an O dangling bond (backed by one Si) near the interface of SiO2 on Si0.75Ge0.25(001) strained to Si, 5.3 Å into the amorphous SiO2 from interface 1, total charge 0, reaction: O-H + H′2 → O-H′ + HH′ by r²SCAN + harmonic transition-state theory (remark: one path at one site in one model; the products have a lower arrangement; only H's modes are counted; no tunnelling; the same calculation in HSE06 missed its lab check) -> kinetic isotope effect on the reverse rate, hydrogen over deuterium (at 125 °C) 2.9, kinetic isotope effect on the reverse rate, hydrogen over deuterium (at 400 °C) 2.5
near-interface oxygen vacancy in a-SiO$_2$/a-InGaZnO$_4$, structural model 2, 1.8 Å into the amorphous SiO2 from interface 1, total charge 0, reaction: Si-Si + HF → Si-F + H-Si by r²SCAN + harmonic transition-state theory (remark: one path at one site in one model; may include a change elsewhere in the stack; only H's modes are counted, with one too many at the saddle; no tunnelling; not checked against measurements) -> kinetic isotope effect on the reverse rate, hydrogen over deuterium (at 125 °C) 1.3, kinetic isotope effect on the reverse rate, hydrogen over deuterium (at 400 °C) 1.1
near-interface C dangling bond with three Si neighbours in SiO$_2$ on the polar 4H-SiC surfaces, 0.8 Å into the 4H-SiC from interface 2, the C face, (000-1), of 4H-SiC against SiO2, total charge +1, reaction: C-H → bare C + H in a nearby bond by r²SCAN + harmonic transition-state theory (remark: one path at one site in one model; the bonds that change differ from those named; only H's modes are counted; no tunnelling; the same calculation in HSE06 missed its lab check) -> kinetic isotope effect on the reverse rate, hydrogen over deuterium (at 125 °C) 3.3, kinetic isotope effect on the reverse rate, hydrogen over deuterium (at 400 °C) 2.1
an N dangling bond (backed by two Si) near the interface of Si3N4 on the polar faces of GaN, 2.4 Å into the amorphous Si3N4 from interface 2, the N face, (000-1), of GaN against Si3N4, total charge 0, reaction: N-H + H′2 → N-H′ + HH′ by r²SCAN + harmonic transition-state theory (remark: one path at one site in one model; an end point may not be fully relaxed; more than one step, with one saddle converged; only H's modes are counted; no tunnelling; not checked against measurements) -> kinetic isotope effect on the reverse rate, hydrogen over deuterium (at 125 °C) 2.1, kinetic isotope effect on the reverse rate, hydrogen over deuterium (at 400 °C) 2.0
Si dangling bond with two Ge back bonds and one Si back bond near the interface between a HfO$_2$/SiO$_2$ stack and Si$_{0.75}$Ge$_{0.25}$(001) strained to the Si lattice constant, 0.6 Å into the Si0.75Ge0.25 from interface 4, the lower (001) face of Si0.75Ge0.25 against SiO2, total charge +1, reaction: Si-H → bare Si + H in a nearby bond by r²SCAN + harmonic transition-state theory (remark: one path at one site in one model; only H's modes are counted; no tunnelling; the same calculation in HSE06 missed its lab check) -> kinetic isotope effect on the reverse rate, hydrogen over deuterium (at 125 °C) 2.0, kinetic isotope effect on the reverse rate, hydrogen over deuterium (at 400 °C) 1.6
a-ZrO$_2$/a-SiO$_2$ interface with a nearby oxygen vacancy, 1.2 Å into the amorphous ZrO2 from interface 1, total charge +1, reaction: H in the O vacancy → the vacancy + H on a nearby anion by r²SCAN + harmonic transition-state theory (remark: one path at one site in one model; an end point may not be fully relaxed; may include a change elsewhere in the stack; more than one step, with one saddle converged; the products have a lower arrangement; only H's modes are counted; no tunnelling; not checked against measurements) -> kinetic isotope effect on the reverse rate, hydrogen over deuterium (at 125 °C) 4.2, kinetic isotope effect on the reverse rate, hydrogen over deuterium (at 400 °C) 2.4
ordinary Hf–O bond in the vicinity of the interface of amorphous HfO$_2$ on amorphous InGa$_3$Zn$_2$O$_8$, 3.0 Å into the amorphous HfO2 from interface 1, total charge 0, reaction: Hf-O + H2 → Hf-H + H-O by r²SCAN + harmonic transition-state theory (remark: one path at one site in one model; the products have a lower arrangement; only H's modes are counted; no tunnelling; not checked against measurements) -> kinetic isotope effect on the reverse rate, hydrogen over deuterium (at 125 °C) 3.5, kinetic isotope effect on the reverse rate, hydrogen over deuterium (at 400 °C) 2.3
near-interface O vacancy in interface model 2 of SiO$_2$ on Si(001), 1.4 Å into the Si from interface 1, total charge 0, reaction: Si-Si + H2 → Si-H + H-Si by r²SCAN + harmonic transition-state theory (remark: one path at one site in one model; may include a change elsewhere in the stack; only H's modes are counted; no tunnelling; not checked against measurements) -> kinetic isotope effect on the reverse rate, hydrogen over deuterium (at 125 °C) 2.7, kinetic isotope effect on the reverse rate, hydrogen over deuterium (at 400 °C) 1.9
an O vacancy near the interface of amorphous HfO2 on amorphous InGaZn4O7, 2.7 Å into the amorphous InGaZn4O7 from interface 1, total charge +1, reaction: H in the O vacancy → the vacancy + H on a nearby anion by r²SCAN + harmonic transition-state theory (remark: one path at one site in one model; only H's modes are counted; no tunnelling; not checked against measurements) -> kinetic isotope effect on the reverse rate, hydrogen over deuterium (at 125 °C) 4.7, kinetic isotope effect on the reverse rate, hydrogen over deuterium (at 400 °C) 2.6